Q: What does RPBE on r2SCAN geometries give for K-for-Ta substitution in amorphous Ru37Ta37N26 (averaged over the different sites) (remark: not checked against measurements; a learned potential made the glass; only 1 site gave a value; sites were chosen for an easy hop of the host's atom)?
A: The Em into a neighbouring V_Ta is 0.23 eV and the Ea(vacancy hop) − Ea(Ta self-hop), from barrier difference minus vacancy binding is -1.39 eV.

Task: estimate the HSE06 result for a Si vacancy near the interface of nitrided SiO2 on Si0.75Ge0.25(110) strained to Si (8.5 Å into Si0.75Ge0.25 from interface 1, local environment 3 Ge + 1 Si) (remark: one site in one model; this method missed its lab check).
Answer: defect level above the Si0.75Ge0.25 VBM for a change of charge from 0 to -1 with atoms frozen in the initial-state geometry 0.68 eV, relaxation energy after the vertical transition from charge 0 to -1 0.15 eV, defect level above the Si0.75Ge0.25 VBM for a change of charge from -1 to 0 with atoms frozen in the initial-state geometry 0.34 eV, relaxation energy after the vertical transition from charge -1 to 0 0.19 eV and ΔQ (0/-1) 12.7 amu^½ Å

Q: What does rev-vdW-DF2 give for an ordered monolayer of the carboxylic acid C5H10O2 (R-COOH → RCOO* + ½ H2, R = butyl) on bare Rh(111) surface (molecular coverage 4.6 nm⁻², 2 per periodic cell)?
A: The gauche defect count of the molecular tails is 0 per cell, the mean number of surface anchoring bonds is 2 per molecule and the mean bond length between adsorbate O and surface Rh is 2.08 angstrom.

Task: estimate the PBEsol on HSE06 geometries result for the C-Si pair (CN–SiB) in h-BN (P63/mmc) (at the measured lattice, charge +1, spin 1/2, about Cs symmetry, nucleus: N with 3 B at 1.43 to 1.46 Å, 2.47 Å from the atom with the most spin, mean of 2 alike).
Answer: isotropic ¹⁴N hfcc 2.11 MHz, axial part b of the ¹⁴N hyperfine interaction (A∥ = a_iso + 2b) 2.08 MHz, quadrupolar coupling constant CQ for nitrogen-14 -0.63 MHz and ∫(ρ↑ − ρ↓) dV over the atom's Voronoi cell 0.039 electrons

Task: estimate the r2SCAN result for the Al-Be pair (AlGa–BeGa) in hexagonal GaN (charge 0, Cs symmetry, atom: the defect's Be, with 3 N as neighbours).
Answer: Einstein frequency along the stiffest axis (all other atoms fixed) 640 cm-1, middle principal Einstein frequency of the atom with the rest of the lattice held fixed 634 cm-1 and Einstein-oscillator wavenumber ν̃_E for one atom vibrating along its axis of smallest force constant in an otherwise rigid lattice 368 cm-1

Q: What does ωB97X-D3(BJ) give for the ligand-exchange pathway from Rh(CH3)Cl2 + Al(CH3)3 to Rh(CH3)2Cl + Al(CH3)2Cl in the gas phase?
A: The 298 K reaction entropy at 1 bar is -5.6 J/(mol K) and the change in zero-point energy on reaction is 4.1 kJ/mol.

Q: What does HSE06 ΔSCF on r2SCAN+rVV10 geometries give for a C atom (bonded to 3 H and C; one of 2 alike) of intact adsorbed acetylacetone (enol) on bare AlN(10-10) surface (surface coverage 1.08 nm⁻²) (remark: not checked against measurements; at best metastable, as a reacted form is lower)?
A: The C 1s BE shift relative to the free Hacac molecule (C bonded to 3 H and C), 2-atom average is -1.00 eV.

Task: estimate the harmonic transition-state theory on rev-vdW-DF2 result for the surface step MoCl_ads → Mo_ads + Cl_ads on Mo3Si(110) (Si-terminated) with 5.9 O per nm² preadsorbed (lateral cell area: 1.35 nm²) (remark: this method missed its lab check on clean surfaces' barriers; the layer rearranges into a higher form than its reference, and a lower one may exist; the barrier may be too high, as the path starts above the reactants' lowest state).
Answer: log10 of the reverse reaction rate per site in s⁻¹ at unit coverages and 300 °C 8.9